Compound; Symmetry; System; Method; Calculated energy band gap [eV]
LiAgAl2Te4; I-4, No. 82; -; vdW-DF3-opt1; 1.77
Li2TlPO4; I-42m, No. 121; -; HSE06 hybrid DFT; 4.52
SnPtS2Se2; C2/m, No. 12; -1.6% uniaxial strain parallel to [001]; PBE0; 1.76
Ti2ZrVGe2; P-4m2, No. 115; biaxially strained by -1.5% in the (001) plane; HSEsol; 0.00